First-principles data

r2SCAN predicts that a Zn atom (bonded to 4 O; 2.84 Å from the defect) at an O vacancy (charge 0; the missing O was bonded to 1 In, 1 Ga and 2 Zn; nearest metals In at 1.7 Å, Ga at 1.7 Å, Zn at 2.4 Å, Zn at 2.8 Å and In at 3.6 Å) in glassy InGaZnO4 (remark: not checked against measurements; a learned potential made the glass; with the core hole its sign may differ) has a Zn 1s binding energy shift without final-state effects, relative to the Zn average in the defect-free film of -0.23 eV and an initial-state Zn 1s core-level shift (CLS) from the same atom's binding energy in the pristine structure of -0.48 eV.